{"compound": "amorphous InGaZnO4", "system": "O atom (bonded to 1 In, 1 Ga and 2 Zn; 3.83 Å from the defect) at an O vacancy holding two H (charge +2; as one H on metal and a hydroxyl; the missing O was bonded to 1 Ga and 3 Zn; nearest metals Zn at 1.8 Å, Zn at 1.9 Å, Zn at 2.7 Å, Ga at 3.1 Å and In at 3.4 Å)", "method": "LAK on r2SCAN geometries", "remark": "such values missed their lab check; a learned potential made the glass", "quadrupole coupling C_Q of ¹⁷O [MHz]": 3.42}